Computed values

| Compound | Symmetry | Method | Result |
|---|---|---|---|
| monoclinic Rb$_3$Ce$_2$YSe$_6$ | C2/m, #12 | r2SCAN+rVV10 shifted to the HSE06 gap | n(589 nm, E ⊥ ab) 2.05; b-axis refractive index at 589 nm 2.15; refractive index along the a axis at 589 nm 2.15 |
| Cr4O2SeS | Pm | r2SCAN shifted to the HSE06 gap | RI at 589 nm (27° from the c axis) 3.42; b-axis refractive index at 589 nm 3.60; index of refraction at 41° to the a-axis for a wavelength of 589 nm 4.43 |
| orthorhombic Rb$_4$BiF | Cmcm, #63 | r2SCAN+rVV10 shifted to the HSE06 gap | refractive index along the a axis at 589 nm 2.36; b-axis refractive index at 589 nm 2.69; refractive index n$_c$ at 589 nm 2.65 |
| triclinic PdTi$_2$S$_6$ | P$\bar{1}$, #2 | r2SCAN+rVV10 shifted to the HSE06 gap | refractive index at 589 nm for light polarized almost perpendicular to the bc plane 2.37; 589 nm refractive index along an indicatrix axis inclined at 31° to b 3.17; RI at 589 nm (20° from the c axis) 4.28 |
| tetragonal Rb$_2$GeI$_2$Cl$_2$ | I4/mmm, #139 | r2SCAN+rVV10 shifted to the HSE06 gap | ordinary index n$_o$ at 589 nm (E ⊥ c) 2.75; refractive index n$_c$ at 589 nm 2.30 |
| triclinic Bi$_6$TcO$_{12}$ | P$\bar{1}$, #2 | r2SCAN shifted to the HSE06 gap | index of refraction at 32° to the a-axis for a wavelength of 589 nm 2.60; RI at 589 nm (50° from the c axis) 2.96; RI at 589 nm (41° from the c axis) 3.01 |
| rhombohedral Li$_2$CaHgCl$_6$ | R3, #146 | r2SCAN shifted to the HSE06 gap | ordinary index n$_o$ at 589 nm (E ⊥ c) 1.85; refractive index n$_c$ at 589 nm 1.83 |
| triclinic RbKFe$_2$Br$_8$ | P$\bar{1}$, #2 | r2SCAN+U+rVV10 shifted to the HSE06 gap | 589 nm refractive index along an indicatrix axis inclined at 28° to b 1.89; index of refraction at 48° to the a-axis for a wavelength of 589 nm 1.92; RI at 589 nm (22° from the c axis) 1.93 |
| monoclinic PbRu(PO$_4$)$_2$ | C2/m, #12 | r2SCAN shifted to the HSE06 gap | 589 nm refractive index along an indicatrix axis inclined at 25° to b 2.14; index of refraction at 28° to the a-axis for a wavelength of 589 nm 2.22; RI at 589 nm (16° from the c axis) 2.39 |
| monoclinic Na$_2$Ag$_2$ThS$_4$ | C2/m, #12 | r2SCAN shifted to the HSE06 gap | n(589 nm, E ⊥ ab) 2.37; b-axis refractive index at 589 nm 2.50; refractive index along the a axis at 589 nm 2.57 |
| Ba3AlAs3 | Pnma | r2SCAN+rVV10 shifted to the HSE06 gap | refractive index along the a axis at 589 nm 3.48; b-axis refractive index at 589 nm 3.35; refractive index n$_c$ at 589 nm 3.69 |
| ordered Mg$_{0.5}$Cd$_{0.5}$Cl$_2$ | C2/m | r2SCAN+rVV10 shifted to the HSE06 gap | refractive index at 589 nm for light polarized almost perpendicular to the bc plane 1.78; b-axis refractive index at 589 nm 1.81; RI at 589 nm (5° from the c axis) 1.82 |
| monoclinic RbGd(SO$_4$)$_2$·H$_2$O | P2$_1$/c, #14 | r2SCAN shifted to the HSE06 gap | b-axis refractive index at 589 nm 1.56; index of refraction at 41° to the a-axis for a wavelength of 589 nm 1.57; RI at 589 nm (11° from the c axis) 1.58 |
| triclinic Li$_4$TcO$_4$ | P$\bar{1}$, #2 | r2SCAN shifted to the HSE06 gap | index of refraction at 32° to the a-axis for a wavelength of 589 nm 1.92; RI at 589 nm (23° from the c axis) 2.11; b-axis refractive index at 589 nm 2.38 |
| Rb3Sm2ErTe6 | C2/m, #12 | r2SCAN+rVV10 shifted to the HSE06 gap | n(589 nm, E ⊥ ab) 2.58; b-axis refractive index at 589 nm 2.87; refractive index along the a axis at 589 nm 2.88 |
| rhombohedral RbPuTe$_2$ | R$\bar{3}$m, #166 | r2SCAN+rVV10 shifted to the HSE06 gap | ordinary index n$_o$ at 589 nm (E ⊥ c) 2.93; refractive index n$_c$ at 589 nm 2.36 |
| NaGaMo2O8 | C2/c | r2SCAN shifted to the HSE06 gap | refractive index at 589 nm normal to the bc plane 1.95; b-axis refractive index at 589 nm 1.96; refractive index n$_c$ at 589 nm 1.98 |
| orthorhombic cesium magnesium phosphate | Pnma, #62 | r2SCAN shifted to the HSE06 gap | refractive index along the a axis at 589 nm 1.57; b-axis refractive index at 589 nm 1.56; refractive index n$_c$ at 589 nm 1.57 |
| tetragonal Cs$_3$PdH$_5$ | P4/mbm, #127 | r2SCAN shifted to the HSE06 gap | ordinary index n$_o$ at 589 nm (E ⊥ c) 1.87; refractive index n$_c$ at 589 nm 1.89 |
| rhombohedral Mg$_2$InIrO$_6$ | R3, #146 | r2SCAN shifted to the HSE06 gap | ordinary index n$_o$ at 589 nm (E ⊥ c) 1.83; refractive index n$_c$ at 589 nm 1.51 |
| monoclinic AuScAs$_2$O$_7$ | C2, #5 | r2SCAN shifted to the HSE06 gap + SOC | index of refraction at 28° to the a-axis for a wavelength of 589 nm 1.93; b-axis refractive index at 589 nm 1.97; RI at 589 nm (39° from the c axis) 2.01 |
| AgFe2Cl6 | C2 | r2SCAN+U+rVV10 shifted to the HSE06 gap | RI at 589 nm (16° from the c axis) 1.98; b-axis refractive index at 589 nm 2.12; index of refraction at 28° to the a-axis for a wavelength of 589 nm 2.39 |
| K2CaThSe4 | P2/m | r2SCAN+rVV10 shifted to the HSE06 gap | RI at 589 nm (33° from the c axis) 2.25; b-axis refractive index at 589 nm 2.40; index of refraction at 15° to the a-axis for a wavelength of 589 nm 2.41 |
| CsV3O6(SeO3)2 | P63 | r2SCAN shifted to the HSE06 gap | ordinary index n$_o$ at 589 nm (E ⊥ c) 2.27; refractive index n$_c$ at 589 nm 1.96 |
| monoclinic RbCoNpS$_3$ | P2$_1$/m, #11 | r2SCAN+rVV10 shifted to the HSE06 gap | RI at 589 nm (35° from the c axis) 2.41; index of refraction at 29° to the a-axis for a wavelength of 589 nm 2.32; 589 nm refractive index along an indicatrix axis inclined at 28° to b 2.44 |
| monoclinic C$_7$H$_8$O$_4$ | P2$_1$/c, #14 | r2SCAN+rVV10 shifted to the HSE06 gap | refractive index n$_c$ at 589 nm 1.56; b-axis refractive index at 589 nm 1.65; refractive index at 589 nm normal to the bc plane 1.69 |
| monoclinic Na$_2$Mn$_2$PdO$_6$ | C2/m, #12 | r2SCAN+U shifted to the HSE06 gap | RI at 589 nm (5° from the c axis) 2.05; refractive index at 589 nm for light polarized almost perpendicular to the bc plane 2.37; b-axis refractive index at 589 nm 2.51 |
| rhombohedral thallium hexafluoroantimonate | R$\bar{3}$m, #166 | r2SCAN shifted to the HSE06 gap | ordinary index n$_o$ at 589 nm (E ⊥ c) 1.59; refractive index n$_c$ at 589 nm 1.60 |
| monoclinic Na$_2$ScMoO$_4$ | P2/m, #10 | r2SCAN+U shifted to the HSE06 gap | n(589 nm, E ⊥ ab) 1.96; refractive index along the a axis at 589 nm 2.16; b-axis refractive index at 589 nm 2.16 |
| Chevrel-phase ThMo$_6$S$_8$ | - | r2SCAN shifted to the HSE06 gap | ordinary index n$_o$ at 589 nm (E ⊥ c) 4.89; refractive index n$_c$ at 589 nm 4.35 |
| tetragonal AgPdGaF$_6$ | P4$_2$nm, #102 | r2SCAN shifted to the HSE06 gap | ordinary index n$_o$ at 589 nm (E ⊥ c) 1.78; refractive index n$_c$ at 589 nm 1.83 |
| trigonal RbPmMgBr$_6$ | P$\bar{3}$1c, #163 | r2SCAN+rVV10 shifted to the HSE06 gap | ordinary index n$_o$ at 589 nm (E ⊥ c) 1.79; refractive index n$_c$ at 589 nm 1.76 |